DFT results

PBEsol on HSE06 geometries predicts that Ru on Ga's site in wurtzite GaN in P63mc (charge 0, spin 1/2, about Cs symmetry, nucleus: Ru with 4 N at 2.00 to 2.04 Å, part of the defect and with the most spin) (remark: transition-metal guests' couplings missed their lab check; the orbital term is left out, and may be large) has an isotropic ¹⁰¹Ru hyperfine coupling a of 29.8 MHz and an axial ¹⁰¹Ru hyperfine coupling b (A∥ = a + 2b) of 29.9 MHz.